Crystal, Case, Theory, Remark, "Log10 of the net rate per site in s⁻¹, ignoring competing reactions (150 °C)", "Log10 of the net rate per site in s⁻¹, ignoring competing reactions (250 °C)", "Log10 of the net rate per site in s⁻¹, ignoring competing reactions (350 °C)"
bare W(110) surface, "reaction Hf(MeCp)2Me2 → C14H19Hf* + H* (by C-H scission; Hf(MeCp)2Me2 = dimethylbis(methylcyclopentadienyl)hafnium) at a full inhibitor layer of acetic acid (bound by AcOH → C2H3O2* + ½ H2; 7.4 per nm²), less one molecule per cell,, 1.48 nm² supercell, gas pressure 10 Pa", transition-state theory on optB88-vdW//r2SCAN+rVV10, "not checked against measurements; a product has no bond to the surface, and might desorb; assumes that the H is carried off; its electronic state is in doubt; with estimated vibrations", -24.2, -20.2, -17.5
OH-terminated amorphous HfO₂ (6.7 OH nm⁻²), "reaction O-H* + Hf(NMe2)4 → O-Hf(NMe2)3* + HNMe2 (Hf(NMe2)4 = tetrakis(dimethylamido)hafnium) at a full inhibitor layer of octylphosphonic acid (bound by OctPO3H2 + OH* → PC8H17O3* + H* + H2O; 5.0 per nm²), less one molecule per cell,, 1.19 nm² supercell, gas pressure 10 Pa", transition-state theory on rev-vdW-DF2//r2SCAN+rVV10, "not checked against measurements; from a constrained structure, not a true saddle; one patch of a glass that a learned potential made; the final products' energy is unknown; the reference layer relaxed to a lower form; with estimated vibrations", -68.2, -56.2, -48.0